Within transition-state theory on rev-vdW-DF2//r2SCAN+rVV10, the reaction Cl* + SiMe3(NMe2) → NMe2* + SiMe3Cl (SiMe3(NMe2) = (dimethylamino)trimethylsilane) on β-Si3N4(0001) terminated with 6.0 Cl/nm² and 6.0 NH/nm² (1.50 nm² slab cell, gas phase at 10 Pa) (remark: this method missed its lab check on sticking probabilities; the saddle covers only part of the step) is found to have a log10 of the net rate per site in s⁻¹, ignoring competing reactions (150 °C) of -43.3, a log10 of the net rate per site in s⁻¹, ignoring competing reactions (250 °C) of -35.8, a log10 of the net rate per site in s⁻¹, ignoring competing reactions (350 °C) of -30.8 and a log10 of the net rate per site in s⁻¹, ignoring competing reactions (450 °C) of -27.1. Within HSE06+D3(BJ)//r2SCAN+rVV10, a 4-atom Rh cluster on monolayer 1T-SnS2 (lowest form found, unreacted with the surface) (remark: the same calculation in r2SCAN+rVV10 missed its lab check; rests on an intact structure that is metastable against reacting with the surface; the flat form isn't level) is found to have a binding energy per atom against isolated adatoms (positive if bound) of -0.61 eV, a binding energy per atom against free atoms (positive if bound) of 3.64 eV and an energy to split into adsorbed clusters of 2 and 2 atoms of -0.07 eV.